anatase TiO₂ co-doped with 1 Nd and 1 Ta on Ti sites per 16 formula units, lowest arrangement found, stress-free, space group P1, the ideal anatase cell's axes a ≤ b | PBEsol on r2SCAN+rVV10 geometries (remark: not checked against measurements) | site-averaged aa component of the Ta Born effective charge tensor 7.19 e | mean Ta BEC along b 6.80 e | mean tantalum Born dynamical charge along c 6.94 e | site-averaged aa component of the O Born effective charge tensor -3.08 e | mean O BEC along b -3.09 e | mean oxygen Born dynamical charge along c -2.71 e